First-principles data

Cl1 I3 K4 Na4 O2 [Amm2, No. 38] / LDA (remark: doubtful: it includes the strain energy of another functional's geometry) / energy of mixing from K2Na2OI2 and K2Na2OCl2 in the I4/mmm structure 10.47 meV/atom